{"formula": "Si2GeC", "sg": "No. 1", "case": "neutral carbon on the silicon site (site 4 of 6), 36-atom supercell", "xc": "PBE+D3(BJ)", "DOS within ~0.4 eV of EF [states/eV per atom]": 0.069}
{"formula": "Zr2VSe6", "case": "sheet", "xc": "PBEsol", "DOS within ~0.4 eV of EF [states/eV per atom]": 0.454, "spin polarization ratio near the Fermi energy [%]": 69.10, "maximum site-projected spin moment [μ_B]": 1.172}
{"formula": "TaMoS4", "sg": "No. 187", "case": "chlorine dopant on a sulfur site (next to 3 Mo), 6.25% Cl-doped", "xc": "LDA", "DOS within ~0.4 eV of EF [states/eV per atom]": 0.437}
{"formula": "Be3LaYAs4", "sg": "P-6m2", "xc": "rSCAN", "DOS within ~0.4 eV of EF [states/eV per atom]": 0.184}
{"formula": "Ba2LaCu3O6", "sg": "No. 123", "case": "strontium dopant on a barium site, site fraction 1/4", "xc": "vdW-DF2", "remark": "doubtful", "DOS within ~0.4 eV of EF [states/eV per atom]": 0.289}
{"formula": "MoReS4", "sg": "No. 12", "xc": "LDA", "DOS within ~0.4 eV of EF [states/eV per atom]": 0.453}
{"formula": "WReO6", "sg": "No. 123", "case": "neutral vacancy on the rhenium sublattice, 32-atom supercell", "xc": "PW91", "remark": "doubtful", "DOS within ~0.4 eV of EF [states/eV per atom]": 0.441}
{"formula": "GaAl3As4", "sg": "C2/m", "case": "Se substituting for As (next to 3 Al and 3 Ga), under -1.2% of biaxial strain in the (11-20) plane, 25% Se", "xc": "PBE", "DOS within ~0.4 eV of EF [states/eV per atom]": 0.183}
{"formula": "Co3PdSi4", "sg": "No. 146", "xc": "r²SCAN+rVV10", "DOS within ~0.4 eV of EF [states/eV per atom]": 0.352}
{"formula": "Ni2BiAsP2", "sg": "P21", "xc": "AM05", "DOS within ~0.4 eV of EF [states/eV per atom]": 0.367}
{"formula": "Hf3Zr2N5", "sg": "No. 166", "xc": "r²SCAN", "DOS within ~0.4 eV of EF [states/eV per atom]": 0.313}
{"formula": "TaNbC", "sg": "No. 10", "case": "chlorine dopant on a carbon site (next to 2 Nb and 4 Ta), 25% chlorine, +1% biaxial epitaxial strain on (001), i.e. {10-10} referred to the hexagonal parent cell", "xc": "PBE", "DOS within ~0.4 eV of EF [states/eV per atom]": 0.491}
{"formula": "FeSb", "sg": "Cmcm", "case": "Si substituting for Sb, 1 in 16", "xc": "PBEsol", "DOS within ~0.4 eV of EF [states/eV per atom]": 0.843, "spin polarization ratio near the Fermi energy [%]": -1.21, "net spin magnetic moment per cell [μ_B]": 0.213, "maximum site-projected spin moment [μ_B]": 1.511}
{"formula": "NbW2Mo", "sg": "C2/m", "case": "neutral W vacancy, 32-atom cell", "xc": "rSCAN", "DOS within ~0.4 eV of EF [states/eV per atom]": 0.579}
{"formula": "Pt5TlSi", "sg": "No. 123", "case": "indium dopant on a thallium site, at a (001) biaxial strain of +2.25% (ordered structure's axes), site fraction 1/4", "xc": "LDA", "remark": "doubtful", "DOS within ~0.4 eV of EF [states/eV per atom]": 0.457}
{"formula": "TaWS3Te", "sg": "No. 156", "case": "neutral native sulfur interstitial, 24-atom supercell", "xc": "LDA", "DOS within ~0.4 eV of EF [states/eV per atom]": 0.554}
{"formula": "cubic Laves phase ZrV2", "case": "neutral zirconium on the vanadium site, 24-atom supercell", "xc": "PBEsol", "DOS within ~0.4 eV of EF [states/eV per atom]": 1.646}
{"formula": "Re (rhenium)", "sg": "No. 194", "case": "neutral native rhenium interstitial, 36-atom supercell", "xc": "LDA", "DOS within ~0.4 eV of EF [states/eV per atom]": 0.744}
{"formula": "MnAuIn4", "sg": "No. 97", "xc": "MS2", "DOS within ~0.4 eV of EF [states/eV per atom]": 0.548, "spin polarization ratio near the Fermi energy [%]": -29.04, "maximum site-projected spin moment [μ_B]": 3.736}
{"formula": "HfNb3O8", "sg": "No. 166", "case": "neutral vacancy on the niobium sublattice (site 2 of 2), 36-atom supercell", "xc": "r²SCAN", "remark": "doubtful: the average over energy may be far from the value at the Fermi level itself, and can even change the other way", "DOS within ~0.4 eV of EF [states/eV per atom]": 0.432}
{"formula": "TaMoO4", "sg": "No. 187", "case": "antimony dopant on a molybdenum site, site fraction 1/4", "xc": "r²SCAN+rVV10", "remark": "doubtful", "DOS within ~0.4 eV of EF [states/eV per atom]": 0.444}
{"formula": "SbVTe4", "sg": "No. 31", "xc": "PW91", "DOS within ~0.4 eV of EF [states/eV per atom]": 0.698}
{"formula": "TaNb3S4Se4", "sg": "No. 156", "xc": "r²SCAN+D3(BJ)", "remark": "doubtful", "DOS within ~0.4 eV of EF [states/eV per atom]": 0.663}
{"formula": "ZnSiAs2 (zinc silicon arsenide)", "sg": "No. 160", "case": "gallium dopant on a zinc site, 7.69% Ga-doped", "xc": "PBE", "DOS within ~0.4 eV of EF [states/eV per atom]": 0.165}